Task: estimate the r²SCAN, from the optical spectrum result for Rb$_6$HCl$_3$ [P3m1, no. 156].
Answer: Drude plasma frequency 1.97 eV

Task: estimate the DD-RSH-CAM with spin-orbit coupling result for Ba$_2$Ag$_2$Te$_3$ [R$\bar{3}$m, no. 166].
Answer: computed band gap E$_g$ 2.0 eV

Q: What does a learned potential, quasi-harmonic to first order, on a structure that the potential relaxed and DFT didn't give for YSi [Pnma, no. 62]?
A: The α$_c$ (300 K, MLIP) is 7.6 ppm/°C.

Q: What does r2SCAN give for BaAg4Sb2 [R-3m]?
A: The magnetic moment is 0.0 μB/atom.